First-principles data

Task: estimate the LDA result for In2 O7 Si2 [C2/m, no. 12] (+3% biaxial strain in the (100) plane) (remark: doubtful).
Answer: directional harmonic mean hole mass ⟨1/m$_{h}$*⟩⁻¹ 1.963 m_e

Q: What does r²SCAN+rVV10 give for a sheet of Ge2SeTe (-2% uniaxial strain in its plane, at right angles to a shortest lattice vector)?
A: The directional harmonic mean hole mass ⟨1/m$_{h}$*⟩⁻¹ is 0.125 m_e, the strain energy is 1.282 meV/atom and the uniaxial stress (tension positive) is -0.848 N/m.

Q: What does PW91 give for β-quartz SiO$_{2}$ (-3.6% uniaxial strain along [1-100]) (remark: doubtful)?
A: The directional harmonic mean hole mass ⟨1/m$_{h}$*⟩⁻¹ is 2.322 m_e.

Task: estimate the PBE result for β-Ge$_{3}$N$_{4}$.
Answer: directional harmonic mean hole mass ⟨1/m$_{h}$*⟩⁻¹ 7.020 m_e

Q: What does LAK give for Nb2 O10 Sb1 V1 [Pm, no. 6]?
A: The directional harmonic mean hole mass ⟨1/m$_{h}$*⟩⁻¹ is 2.184 m_e.

Q: What does optB86b-vdW give for K3NaTe2O6 [P-3]?
A: The directional harmonic mean hole mass ⟨1/m$_{h}$*⟩⁻¹ is 1.972 m_e.

Task: estimate the PBE result for ordered Cd$_{0.625}$Mg$_{0.375}$Te [Cm, no. 8].
Answer: directional harmonic mean hole mass ⟨1/m$_{h}$*⟩⁻¹ 0.262 m_e

Q: What does PBE give for H1 Se1 Y1 [P$\bar{6}$m2, no. 187] (+1.5% biaxial strain in the (0001) plane)?
A: The directional harmonic mean hole mass ⟨1/m$_{h}$*⟩⁻¹ is 0.210 m_e, the strain energy is 4.496 meV/atom and the average in-plane stress (tensile positive) is 2.866 GPa.